[HSE06] Ir8Mo, slab cut parallel to the (100) plane, ≈8-Å-thick layer, film plane {110} in the underlying cubic frame, outermost Ir exchanged for Co (remark: doubtful): electron work function = 4.39 eV
[HSEsol] tetragonal Pt5Co3 (P4/mmm), (110) facet, t_film = 5.7 Å: electron work function = 5.20 eV
[LDA] MoV, slab cut parallel to the (001) plane, parent-cubic {100} orientation, with a thickness of about 12 Å: electron work function = 4.33 eV
[N12] monoclinic FeRuP4 (P2/m), (110) facet, t_film = 7.3 Å: electron work function = 4.69 eV
[r2SCAN] tetragonal Ti5Sb3 (I4/mcm), (101) facet, t_film = 12.0 Å: electron work function = 4.04 eV
[r2SCAN] Fe2NiTe2, sheet (remark: doubtful): electron work function = 4.31 eV
[HSE06] ScAuZnIn (F-43m), (110) surface, 11.7 Å film: electron work function = 4.25 eV
[GAM] monoclinic Ga3Ni2Ca2 (C2/m), (001) facet, t_film = 12.3 Å: electron work function = 3.73 eV
[HSE06] Rh2Ge, slab cut parallel to the (100) plane, thickness ≈ 11 Å, Ir substituted for the outermost Rh: electron work function = 4.70 eV
[PBEsol] RuNi2Cu2Al5, (110) film, about 8 Å thick (on the ordered crystal's own axes), with In for the outermost Al: electron work function = 4.24 eV
[HSE06] monoclinic WTi4 (P21/m), (001) facet, t_film = 6.9 Å: electron work function = 3.23 eV
[optB88-vdW] orthorhombic Ni3La3Ge2 (Cmcm), (110) facet, t_film = 7.8 Å: electron work function = 2.59 eV
[HSE06] hexagonal Zn6Cu6Mg (P6/mmm), (10-11) facet, t_film = 3.8 Å: electron work function = 4.06 eV
[PBEsol] Zr3FeN (Cmcm), (110) surface, 9.3 Å film: electron work function = 3.10 eV
[AM05] tetragonal InRuSc2 (P4/mmm), (110) facet, t_film = 9.2 Å: electron work function = 3.47 eV
[r2SCAN] CaNi4Sn6 (I-42m), (100) surface, 10.1 Å film: electron work function = 4.31 eV